Compound & Symmetry & System & Functional & Remark & Energy relative to the P-6m2 order [meV/atom] \\
\hline
orthorhombic ordered Hf$_{0.5}$Zr$_{0.5}$N & Fdd2, orthorhombic & - & LDA & doubtful: it includes the strain energy of another functional's geometry & 1.029 \\
trigonal Cd1 Se4 Y2 & P3m1, trigonal & P3m1 order with 75% unlike pairs & MACE-MPA-0+D3(BJ) (machine-learned potential) & - & 33.41 \\
Mo2SSe3 & P3m1 & - & PBE & doubtful: it includes the strain energy of another functional's geometry & -2.593 \\
trigonal Bi3 Ni4 Sb1 & P$\bar{3}$m1, trigonal & P-3m1 order with 25% unlike pairs & r2SCAN & doubtful: it includes the strain energy of another functional's geometry & 0.312 \\
HfMo2N3 & P-3m1 & - & SCAN & doubtful: it includes the strain energy of another functional's geometry & -14.18 \\
MoSSe & P63mc & - & PBE+D3(BJ) & - & -7.202 \\
trigonal ordered GaSe$_{0.5}$S$_{0.5}$ & P3m1, trigonal & - & MACE-MPA-0+D3(BJ) (machine-learned potential) & - & 0.155 \\
hexagonal Ge1 Ir3 La1 Si1 & P6$_3$/mmc, hexagonal & - & RPBE & doubtful: it includes the strain energy of another functional's geometry & 7.411 \\
NiCu & Fdd2 & - & LDA & doubtful: it includes the strain energy of another functional's geometry & 16.99 \\
trigonal S1 Se1 W1 & P$\bar{3}$m1, trigonal & - & SevenNet-l3i5+D3(BJ) (machine-learned potential) & - & 11.62 \\
trigonal Fe3 S1 Se2 & P$\bar{3}$m1, trigonal & - & WC & doubtful: it includes the strain energy of another functional's geometry & -6.958 \\
orthorhombic Li1 Pb1 & Pmmn, orthorhombic & - & PBE+D3(BJ) & doubtful & 17.32 \\